When Ge4S2TeSe (space group Pm) is calculated with GW (G0W0@PBE), the calculated band gap is 1.07 eV. When Pt3Ni5Ge2Si2 (space group P3m1) is calculated with PBEsol, the heat of formation is -0.44 eV/atom. We ran PBE on tetratantalum hafnium pentacarbide (space group Immm) and found that its electronic DOS in a window of about ±0.4 eV centered on the Fermi energy is 0.300 states/eV per atom. We ran optB88-vdW on the hafnium zirconium niobium nitride HfZrNbN3 (space group Imm2) (remark: doubtful: it includes the strain energy of another functional's geometry) and found that its heat of formation is -1.78 eV/atom. When a neutral Sn-site vacancy in cubic perovskite barium metastannate (40-atom supercell) is calculated with rSCAN (remark: doubtful: the moment doesn't fit the electron count, so bands are partly filled on this k-mesh), the net spin magnetization integrated over the cell is 3.333 μB and the maximum local spin moment is 0.308 μB. We ran PBEsol on the (010) surface of Ti2N2O (space group Cmc21) (12.0 Å film) and found that its ionization potential is 4.66 eV. We ran PBEsol on Sc substituting for V (site 2 of 2) in TiV3O8 (space group P2/m) (16.7% Sc) and found that its cell parameter a is 4.583 Å, its unit cell dimension b is 2.906 Å, its unit cell dimension c is 9.190 Å, its mean distance between the dopant and its 6 nearest neighbours is 2.065 Å and its relative variation of the volume per atom is 3.902 %. We ran PBEsol+D3(BJ) on the dicopper sulfide (001) surface (space group P43212) (7.8 Å thick film) (remark: doubtful: it includes the strain energy of another functional's geometry) and found that its E_surf is 1.14 J m⁻². When K2Bi3Pb intermetallic (space group R-3m) is calculated with vdW-DF-cx (remark: doubtful: the k-mesh, or the interpolation on it, may be too coarse), the heat of formation is -0.38 eV/atom. When a neutral Zr vacancy (site 1 of 2) in NbZr3O8 (space group Pmm2) (24-atom cell, from the pure elements) is calculated with r2SCAN, the defect formation enthalpy ΔH_f is 8.75 eV. We ran r2SCAN on rock-salt strontium monoxide (space group Fm-3m) and found that its calculated band gap is 3.74 eV. As measured, SrO (Fm-3m) has a band gap of 5.8 eV. We ran r2SCAN on Cd incorporated on the Au sublattice (next to 5 In and 3 Sn) in Au2In3Sn intermetallic (space group R-3m) (25% Cd doping) and found that its cell parameter a is 4.698 Å, its unit cell dimension c is 46.76 Å, its mean distance between the dopant and its 8 nearest neighbours is 2.978 Å and its relative variation of the volume per atom is 3.320 %. We ran SevenNet-l3i5 (machine-learned potential) on the lanthanum lutetium zirconium oxide LaLuZr2O7 (space group Imma) (remark: doubtful: the cell and its end members may not have kept one structure) and found that its formation energy referenced to the Fd-3m phases of La2Zr2O7 and Lu2Zr2O7 is 9.168 meV atom⁻¹. When a neutral N vacancy (site 4 of 4) in Ge3N4 (space group P31c) (28-atom cell) is calculated with PBE (remark: doubtful), the net spin magnetization integrated over the cell is 0.264 μB and the maximum local spin moment is 0.021 μB. We ran PBE+D3(BJ) on the copper aluminum iodide CuAlI4 (space group C2/m) (remark: without LO-TO splitting) and found that its highest optical phonon frequency at Γ is 285 cm⁻¹. When the nickel gallium silicide Ni6GaSi (space group P4/mmm) is calculated with PBE (remark: doubtful), the electronic DOS in a window of about ±0.4 eV centered on the Fermi energy is 0.723 states/eV per atom and the degree of spin polarisation around E_F is -20.26 %. When the indium mononitride (11-20) surface (5.4 Å thick film) is calculated with PBEsol (remark: doubtful: it includes the strain energy of another functional's geometry), the E_surf is 1.46 J m⁻². We ran PBEsol on InAl5N3P3 (space group P1) and found that its cell parameter a is 3.484 Å, its unit cell dimension b is 6.728 Å, its unit cell dimension c is 8.583 Å, its crystal density is 3.428 g/cm³, its mean nearest-neighbor separation is 2.076 Å and its average distance from In to its 4 nearest neighbors is 2.326 Å. When the (10-10) surface plane of WAl5 intermetallic (space group P6322) (4.2 Å thick film) is calculated with PET-OMat-S (machine-learned potential), the E_surf is 1.90 J m⁻². We ran PBEsol on Ni incorporated on the Co sublattice (next to 2 Co, 2 Fe and 8 Pt) in FeCoPt2 intermetallic (space group Cmmm) (12.5% Ni doping) and found that its cell parameter a is 5.358 Å, its unit cell dimension b is 29.43 Å, its unit cell dimension c is 2.679 Å, its mean distance between the dopant and its 12 nearest neighbours is 2.650 Å and its relative variation of the volume per atom is -0.089 %. When the (0001) surface of alpha-quartz GeO2 (space group P3221) (7.6 Å film) is calculated with AM05, the EA is 5.57 eV. When a neutral Ga antisite on the Al site in indium gallium aluminum phosphide In2GaAlP4 (space group R3m) (32-site supercell, all Δμ = 0 relative to the elemental phases) is calculated with PBEsol, the defect formation enthalpy ΔH_f is 0.38 eV. We ran PBEsol+D3 on a neutral P antisite on the Ga site (next to 1 P and 3 Sb) in Ga3PAsSb (space group P3m1) (24-site supercell, all Δμ = 0 relative to the elemental phases) (remark: doubtful: it includes the strain energy of another functional's geometry) and found that its defect formation enthalpy ΔH_f is 1.62 eV. When InGaSTe (space group C2) is calculated with PBE, the calculated band gap is 0.66 eV. When the Hg2MgSTe2 (100) surface (space group Imm2) (8.9 Å thick film) is calculated with PBEsol, the E_surf is 0.26 J m⁻². When cubic diamond (carbon) is calculated with MACE-MPA-0 (machine-learned potential), the highest Γ-point phonon frequency of the simulation cell is 1176 cm⁻¹. We ran LDA on a two-dimensional structure of magnesium cadmium chloride MgCdCl4 (space group C2/m) (layer number N = 1) and found that its heat of formation is -1.60 eV/atom. When LiGa3 intermetallic (space group Pm-3m) is calculated with r2SCAN, the cell parameter a is 4.003 Å. When a two-dimensional structure of copper tin oxide CuSnO2 (space group P4mm) (2 ML) is calculated with PBE+D3(BJ), the cleavage energy E_cl is 0.39 J m⁻². When the (110) surface of 3C-SiC (space group F-43m) (6.2 Å film, hydrogen-capped) is calculated with PBE0@PBE, the ionization potential is 6.15 eV. When a (111) thin film of palladium (thickness ≈ 9 Å, Pt substituted for the outermost Pd) is calculated with PBEsol, the electronic DOS in a window of about ±0.2 eV centered on the Fermi energy is 2.073 states/eV per atom. We ran PBE on HfZrTiGeO8 (space group I-4) and found that its average volume per atom is 10.8 Å^3/atom.